DFT results

When ordered AuCl0.5Br0.5 [I4_1md] (-1.2% (001) biaxial strain) is calculated with SevenNet-0+D3(BJ) (machine-learned potential), the energy relative to the unstrained cell is 0.643 meV/atom and the mean in-plane stress, positive in tension is -0.352 GPa.
When KBe2BO3F2 [R32] (+1.6% [11-20] uniaxial strain) is calculated with PET-OMat-S (machine-learned potential), the energy relative to the unstrained cell is 1.791 meV/atom and the uniaxial stress, positive in tension is 2.932 GPa.
We ran CHGNet 0.3.0 (machine-learned potential) on beta-Sn [I4_1/amd] (-1.5% (001) biaxial strain) and found that its energy relative to the unstrained cell is 0.826 meV/atom and its mean in-plane stress, positive in tension is -0.309 GPa.
When a sheet of MgCdCl4 (+1% uniaxial strain in its plane, at right angles to a shortest lattice vector) is calculated with PBEsol, the energy relative to the unstrained cell is 0.180 meV/atom and the uniaxial stress, positive in tension is 0.316 N/m.
When WSSe [P-6m2] (-2% biaxial strain in the (0001) plane) is calculated with vdW-DF-cx, the energy relative to the unstrained cell is 13.47 meV/atom and the mean in-plane stress, positive in tension is -5.890 GPa.
We ran TPSS on Ga2AlAs3 [I-4m2] (+3% [110] uniaxial strain) and found that its energy relative to the unstrained cell is 4.938 meV/atom and its uniaxial stress, positive in tension is 2.386 GPa.
We ran rigid-ion Morse (force field) on ZrTiO4 [Cmmm] (+4.5% shear strain between [100] and [010]) and found that its energy relative to the unstrained cell is 4.850 meV/atom and its shear stress is 2.968 GPa.
We ran GFN1-xTB (tight binding) on Pb3Se2Te [C2/c] (-0.8% (100) biaxial strain) and found that its energy relative to the unstrained cell is 0.916 meV/atom and its mean in-plane stress, positive in tension is -0.679 GPa.
We ran PET-OMAD-S (machine-learned potential) on LaAgPb5 [P4/mmm] (+1.5% biaxial strain in the (001) plane, other dimensions held) and found that its energy relative to the unstrained cell is 3.635 meV/atom and its mean in-plane stress, positive in tension is 1.297 GPa.
We ran PET-MAD-S 1.6 (machine-learned potential) on RbCuTiN2 [P-4m2] (+3% [100] uniaxial strain) and found that its energy relative to the unstrained cell is 4.912 meV/atom and its uniaxial stress, positive in tension is 3.368 GPa.
We ran PBE on ordered LiCl0.75Br0.25 [Cmmm] (ε = -3% along [100], all other strain components zero) and found that its energy relative to the unstrained cell is 3.974 meV/atom and its uniaxial stress, positive in tension is -2.021 GPa.
When NbWMo2S8 [Imm2] (+3% (010) biaxial strain) is calculated with PBE+D3(BJ), the energy relative to the unstrained cell is 24.95 meV/atom and the mean in-plane stress, positive in tension is 7.411 GPa.
When ordered Ga0.125Al0.875As [P-4m2] (+2% (001) biaxial strain) is calculated with PBEsol, the energy relative to the unstrained cell is 5.912 meV/atom and the mean in-plane stress, positive in tension is 2.030 GPa.
When ZrSiS [P4/nmm] (+1% (001) biaxial strain) is calculated with PBE, the energy relative to the unstrained cell is 2.464 meV/atom and the mean in-plane stress, positive in tension is 2.363 GPa.
We ran PBEsol on Cd2HgS3 [I-4m2] (+2% (001) biaxial strain, out-of-plane dimension fixed) and found that its energy relative to the unstrained cell is 7.098 meV/atom and its mean in-plane stress, positive in tension is 2.380 GPa.
We ran GFN1-xTB (tight binding) on a sheet of W3S5Se (+2.25% uniaxial strain along a shortest lattice vector, other dimensions held) and found that its energy relative to the unstrained cell is 5.137 meV/atom and its uniaxial stress, positive in tension is 2.367 N/m.